Computed values

CuRb4Si2O7 (#2) was studied in r2SCAN+U, where its antiferromagnetic transition temperature equals 0.97 K, its mean-field transition temperature T_MF equals 2.3 K, its θ_CW equals -2.5 K, its magnon bandwidth equals 1.2 meV, its maximum spin-wave velocity equals 1.4 km/s and its lowest magnon velocity equals 0.09 km/s.